{"compound": "trigermanium tetranitride", "space_group": "No. 176", "system": "β-Si3N4-type structure, in tension along [10-10], other stresses relaxed", "method": "r2SCAN", "volume change (at 1% tensile strain) [%]": 0.4, "volume change (at 2.5% tensile strain) [%]": 1.1, "volume change (at 5% tensile strain) [%]": 2.0, "volume change (at 7.5% tensile strain) [%]": 3.0, "volume change (at 10% tensile strain) [%]": 4.1, "volume change (at 12.5% tensile strain) [%]": 5.1}
{"compound": "Mo-Al compound Mo₃Al", "space_group": "No. 223", "system": "Cr3Si-type structure, in tension along [111], other stresses relaxed", "method": "r2SCAN", "volume change (at 15% tensile strain) [%]": 6.9, "volume change (at 17.5% tensile strain) [%]": 8.0, "volume change (at 20% tensile strain) [%]": 9.1, "volume change (at 22.5% tensile strain) [%]": 10.0, "volume change (at 25% tensile strain) [%]": 10.8}
{"compound": "boron nitride", "space_group": "No. 194", "system": "layered hexagonal structure, in shear on (10-10) along [-12-10], other stresses relaxed", "method": "r2SCAN+rVV10", "remark": "past the first instability in r2SCAN+rVV10", "volume change (at 24.5% shear strain) [%]": -1.2, "volume change (at 28% shear strain) [%]": -1.6, "volume change (at 31.5% shear strain) [%]": -2.2, "volume change (at 35% shear strain) [%]": -2.7, "volume change (at 38.5% shear strain) [%]": -3.8, "volume change (at 42% shear strain) [%]": -5.1}
{"compound": "scandium trialuminide", "space_group": "No. 221", "system": "L12 structure, under a constant hydrostatic pressure of 8 GPa, in tension along [100], other stresses relaxed, stress and strain counted from the hydrostatic state", "method": "r2SCAN", "remark": "past the first instability in r2SCAN", "volume change (at 17.5% tensile strain) [%]": 11.0, "volume change (at 20% tensile strain) [%]": 12.7, "volume change (at 22.5% tensile strain) [%]": 14.6, "volume change (at 25% tensile strain) [%]": 16.3, "volume change (at 27.5% tensile strain) [%]": 17.9, "volume change (at 30% tensile strain) [%]": 19.5}